{"formula": "InGaZnO4 in the amorphous phase", "case": "O atom (bonded to 2 In, 1 Ga and 1 Zn; 2.76 Å from the defect) at interstitial H (charge -1; as H on metal; nearest metals Ga at 1.6 Å, Zn at 1.7 Å, In at 2.9 Å, Zn at 3.0 Å and Zn at 3.5 Å)", "xc": "HSE06 on r²SCAN geometries", "remark": "such values missed their lab check; a learned potential made the glass; usually not the lowest form at this charge; includes a lasting rearrangement of the glass; the sign means little, as η is near 1", "NQCC C_Q for ¹⁷O [MHz]": 2.90}